SrCuGa [P213] / r²SCAN+rVV10 / magnetic moment per atom: 0.00 μB per atom
Mn16GeSi15O48 [P1, #1] / PBE0 (remark: the magnetic order is undecided) / magnetic moment per atom: 0.00 μB per atom
Sc2TcSi2 [P4/mbm] / DFT-r2SCAN / magnetic moment per atom: 0.00 μB per atom
TiRbSe2 [R-3m, #166] / r²SCAN+rVV10 (remark: the magnetic order is undecided) / magnetic moment per atom: 0.00 μB per atom
Ti16PbCa7O40 [Fmm2, #42] / r²SCANh / magnetic moment per atom: 0.00 μB per atom
NiGe2Te2O12 [P-1, #2] / r²SCAN+U (remark: the magnetic order is undecided) / magnetic moment per atom: 0.00 μB per atom
InBi3Se6 [Pm, #6] / r²SCAN+rVV10 / magnetic moment per atom: 0.00 μB per atom
rutile-type iridium oxide / DFT-PBEsol / magnetic moment per atom: 0.00 μB per atom
Nb3Te [Pm-3n] / DFT (LDA) / magnetic moment per atom: 0.00 μB per atom
Ni2ZrSrAs2 [P63/mmc, #194] / DFT-r2SCAN / magnetic moment per atom: 0.00 μB per atom
HgCd2S3 [Cc] / DFT-HSE06 / magnetic moment per atom: 0.00 μB per atom
TlLu3C2 [P63/mmc, #194] / DFT-r2SCAN (remark: the magnetic order is undecided) / magnetic moment per atom: 0.17 μB per atom
LaLiSb2 [P4/nmm, #129] / DFT-r2SCAN / magnetic moment per atom: 0.00 μB per atom
stannite CdAg2GeSe4 [I-42m, #121] / DFT-r2SCAN / magnetic moment per atom: 0.00 μB per atom
Nb4Ba3O12 [P4/mmm, #123] / DFT-HSE06 / magnetic moment per atom: 0.00 μB per atom
Sc2OsPb [Fm-3m] / DFT-r2SCAN / magnetic moment per atom: 0.00 μB per atom
NaInTe2 [I-42d] / DFT-r2SCAN / magnetic moment per atom: 0.00 μB per atom
natisite-type lithium vanadyl silicate / DFT-r2SCAN / magnetic moment per atom: 0.00 μB per atom
In2HgCu2S5 [Cm, #8] / HSE06+D3 / magnetic moment per atom: 0.00 μB per atom
CuYSrTe3 [Pnma, #62] / r²SCAN+rVV10 / magnetic moment per atom: 0.00 μB per atom
neodymium oxysulfide [P-3m1, #164] / DFT-r2SCAN (remark: 4f moments left out) / magnetic moment per atom: 0.00 μB per atom
Cu2SiTe3 [Imm2, #44] / DFT-HSE06 / magnetic moment per atom: 0.00 μB per atom
AlLiGeTe4 [I-4, #82] / r²SCAN+rVV10 / magnetic moment per atom: 0.00 μB per atom
TaNd3O4Cl6 [P63/m, #176] / r²SCAN+rVV10 (remark: 4f moments left out) / magnetic moment per atom: 0.00 μB per atom